Computed values

compound  symmetry  system  functional  remark  result
free-standing ZrO2 slab (parent phase: polar orthorhombic Pca21, orientation: (011), cation layers: 4)  -  polar axis ∥ c, H2O adsorbed on both sides (3 per side per 38 Å² cell), the positive side losing 1 H⁺ per cell to the negative side  HSE06 on r2SCAN+rVV10 geometries  not checked against measurements  surface formation energy (mean of both faces, relative to the crystal and free H2O at 0 K) -0.08 J m⁻²; ΔE vs. bulk m-phase (P21/c) and free H2O at 0 K 12.9 meV per cation; parent bulk phase energy with the monoclinic (P21/c) bulk set to zero 62.7 meV per cation
free-standing (112) slab of tetragonal (P42/nmc) HfO2 with 8 cation layers  -  hkl for a 3.6 × 3.6 × 5.2 Å cell, 3 O_ads (peroxo) per 36 Å² cell per side  LDA on r2SCAN+rVV10 geometries  not checked against measurements; it may have no barrier to the lower form; only metastable  surface formation energy (mean of both faces, relative to the crystal and free O2 at 0 K) 1.84 J m⁻²; ΔE vs. bulk m-phase (P21/c) and free O2 at 0 K 638.0 meV per cation; chemisorption energy per O from O2 as a peroxo species on the bare film (negative when favoured) -0.051 eV; absolute electrostatic potential energy difference between the vacuum regions on either side of the slab 0.00 eV
NbSi2  P6422  (10-10) surface, outer planes as cut: Nb2/Si/Si2/Nb at depths of 0.0/0.8/1.4/2.1 Å  optB88-vdW//rev-vdW-DF2  not checked against measurements  surface formation energy (at mid-range chemical potentials) 3.00 J m⁻²
5-cation-layer rutile (P42/mnm) SnO2(110) slab in vacuum  -  uncovered surfaces  one-shot HSE06 on r2SCAN+rVV10 orbitals and geometries  not checked against measurements  surface formation energy (mean of both faces) 1.26 J m⁻²; formation energy from the bulk rutile polymorph (P42/mnm) 337.7 meV per cation
free-standing Hf0.5Zr0.5O2 slab (parent phase: polar orthorhombic Pca21, orientation: (001), cation layers: 6)  -  polar axis c, Hf and Zr in alternate planes, with 1 × (O replaced by N on the positive face and H⁺ added on the negative face) per 26 Å² cell  r2SCAN+rVV10  not checked against measurements  surface formation energy (mean of both faces, relative to the crystal and free NH3 and H2O at 0 K) 2.67 J m⁻²; E_form referenced to monoclinic P21/c bulk and free molecular NH3 and H2O at 0 K 773.5 meV per cation; parent bulk phase energy with the monoclinic (P21/c) bulk set to zero 39.3 meV per cation
(211) AlNi surface  Pm-3m, no. 221  -  optB88-vdW//rev-vdW-DF2  not checked against measurements  surface formation energy 1.95 J m⁻²
unsupported 6-cation-layer slab model of the (11-20) surface of α-Al2O3 (corundum, R-3c)  -  Miller indices refer to a 4.8 × 4.8 × 13.0 Å cell, 1 O per 36 Å² cell on each surface replaced by 2 F each  r2SCAN+rVV10  not checked against measurements  surface formation energy (mean of both faces, relative to the crystal and free HF and H2O at 0 K) 1.01 J m⁻²; energy relative to the bulk α (corundum, R-3c) phase and free HF and H2O at 0 K 187.7 meV per cation; E(products) − E(reactants) per O replaced by 2 F when the clean slab reacts with HF and liberates H2O -3.368 eV; absolute electrostatic potential energy difference between the vacuum regions on either side of the slab 0.00 eV; ionization potential change ΔI compared with the bare slab (bulk valence band top to vacuum level, both faces averaged) -0.23 eV
a free-standing (100) film of 6 cation layers cut from rutile (P42/mnm) GeO2  -  bare  HSE06 on r2SCAN+rVV10 geometries  not checked against measurements  surface formation energy (mean of both faces) 1.03 J m⁻²; formation energy from the bulk rutile polymorph (P42/mnm) 272.7 meV per cation; absolute electrostatic potential energy difference between the vacuum regions on either side of the slab 0.00 eV